Calculated properties

sinoite (disilicon dinitride oxide), point defect V<sub>Si</sub><sup>×</sup>, 30 atoms/cell by PBE+D3 -> total magnetization of the cell 4 μ_B, largest atomic spin magnetic moment 0.573 μ_B